Simulation summary

At the transition-state theory on ωB97M-V//r²SCAN+rVV10 level, the reaction O-AlEt2* + H2O → O-AlEt(OH)* + C2H6 (co-reactant's ligand exchange; following O-H* + AlEt3 → O-AlEt2* + C2H6; the grafted Al is bonded to one O and one OH of the surface) on OH-covered a-Ta2O5 with 4.7 OH nm⁻² (1.27 nm² supercell) (remark: r2SCAN+rVV10 missed its lab check on barriers; a lower path may exist; one patch of a glass that a learned potential made) shows a log10 of the rate of crossing the barrier in s⁻¹ (from the gas at 1 Torr, per free site, 200 °C) of -0.5, a log10 of the rate of crossing the barrier in s⁻¹ (from the gas at 1 Torr, per free site, 300 °C) of -0.1, a log10 of the rate of crossing the barrier in s⁻¹ (from the gas at 1 Torr, per free site, 400 °C) of 0.3, a log10 of the rate constant of crossing the barrier in s⁻¹ (from the adsorbed state, 100 °C) of -1.5, a log10 of the rate constant of crossing the barrier in s⁻¹ (from the adsorbed state, 200 °C) of 1.5 and a log10 of the rate constant of crossing the barrier in s⁻¹ (from the adsorbed state, 300 °C) of 3.5.
According to CCSD(T)//ωB97X-D3(BJ), the gas-phase dissociative ionization e⁻ + SbH2(NMe2) → SbH2 + NMe2⁺ (rearranged) + 2 e⁻ (remark: not checked against measurements) has a thermochemical threshold energy at 0 K of 7.81 eV.
At the harmonic transition-state theory on rev-vdW-DF2 level, the reaction Ni(CH3C(CH2)CH3)Cl* → NiCl* + CH3C(CH2)CH3* on Al-terminated NiAl(100) (remark: this method missed its lab check on barriers; the barrier may be too low, as DFT didn't follow the whole path) shows a log10 of the backward rate constant in s⁻¹ (300 °C, per site at unit coverages) of 5.7.
According to rev-vdW-DF2, *CH3NHC → *CH2NHC + *H on the Co/Si-terminated CoSi2(110) facet has a C-H distance in the transition state (breaking bond) of 1.87 Å, a magnitude of the transition state's imaginary frequency (rigid slab) of 511 cm-1, a net Bader charge on the adsorbate in the transition state of -1.43 e and a zero-point correction to the forward barrier of -0.18 eV.
According to r²SCAN ΔSCF, a beryllium–arsenic defect pair (Be_B–As_B) in cubic boron arsenide (charge +1, atom: B with 4 As at 2.05 to 2.07 Å, 3.5 Å from the defect) (remark: such values missed their lab check, which had only other elements; one k-point can split like atoms by about 0.3 eV) has a core-level B 1s binding-energy shift (relative to the perfect crystal) of 0.57 eV, an initial-state part of the B 1s shift (relative to the perfect crystal) of 0.59 eV and a final-state (screening) part of the B 1s shift (relative to the perfect crystal) of -0.02 eV.
At the TASK level, a C vacancy near the interface of SiO2 on the polar faces of 4H-SiC (model 3) (SiC side of interface 1 between Si-face 4H-SiC(0001) and SiO2, depth 1.2 Å, site with bonds to 4 Si) (remark: one site in one model; shallow levels aren't counted; the defect moves or rebonds away from this site) shows a stable charge with the Fermi level at the VBM of 4H-SiC of 2 e and a stable charge with the Fermi level at the CBM of 4H-SiC of -2 e.
At the r²SCAN+rVV10 level, a C atom (bonded to H and 2 C) of intact adsorbed acetylacetone (enol) on bare, unpassivated (1-102) surface of the α polymorph of Al2O3 (θ = 0.82 nm⁻²) (remark: at best metastable, as a reacted form is lower) shows a bond length C-H of 1.08 Å, a shortest bond length C-C of 1.36 Å, a longest bond length C-C of 1.43 Å and a height above the adsorbate-free surface's top heavy atom of 2.8 Å.
At the GGA-PBEsol level, the band of the O-H stretch of weakly hydrogen-bonded OH bonded to Si (one mode per cell) at the reacting site before the step O-SiMe3* + SiH(NMe2)3 → O-SiH(NMe2)2* + SiMe3(NMe2) (earlier: SiMe3(NMe2) binds at O-H and loses NMe2 as HNMe2) on α-cristobalite SiO2(101) surface with 4.9 single silanol groups per nm² (1.6 nm² surface cell) (remark: such values missed their lab check in r2SCAN+rVV10) shows a harmonic wavenumber of 3491 cm-1.
At the HSE06-D3(BJ)//r²SCAN+rVV10 level, the reaction O-H* + WF6 → O-WF5* + HF (first ligand exchange) on hydroxylated monoclinic HfO2(-111), with 2.3 terminal OH, 2.3 bridging OH and 2.3 H2O per nm² (1.31 nm² cell) (remark: r2SCAN+rVV10 missed its lab check on barriers; a higher saddle may lie on the way; other bonds change too) shows an overall barrier (largest rise from any state to a later one, desorption included) of 1.21 eV.
At the r²SCAN on r²SCAN+rVV10 geometries level, an O atom (in OH; bonded to H, and to Si of the surface; donating an H bond to N) of reacted HCOOH (split into OH (on Si) and CHO (on N and Si)) on adsorbate-free β-Si3N4(0001) (θ = 0.67 nm⁻²) (remark: the surface is metastable, as it has a lower form; other products may be lower) shows a Bader charge of O (ground state) of -1.49 e, a Bader charge of O (with the core hole, counting its charge) of -0.88 e and an adsorbate's gain of Bader electrons with the core hole (which overstates the charge transfer) of 0.25.
According to ωB97X-D3(BJ), the transition state of the gas-phase protolysis TaBr5 + CH3CH(CH3)OH → Ta(CH3CH(CH3)O)Br4 + HBr (singlet path) has a magnitude of the imaginary frequency of 710 cm-1 and a total Hirshfeld charge on the first reactant's atoms of -0.07 e.
According to r²SCAN, an O atom (bonded to 1 Ga and 3 Zn; 3.24 Å from the defect) at an O vacancy holding one H (charge -1; as H on metal; the missing O was bonded to 1 Ga and 2 Zn; nearest metals Zn at 1.5 Å, Zn at 2.1 Å, Ga at 2.7 Å, Ga at 2.9 Å and Ga at 3.4 Å) in amorphous Ga-Zn oxide (Ga:Zn = 1:1) (remark: not checked against measurements; a learned potential made the glass; metals trap two of the electrons; without the cell's charged background, about 0.2 eV higher per unit of positive charge; with the core hole its sign may differ) has an initial-state O 1s binding-energy shift (relative to its element's mean in the defect-free film) of 0.40 eV and an initial-state O 1s binding-energy shift (relative to the same atom without the defect) of -0.20 eV.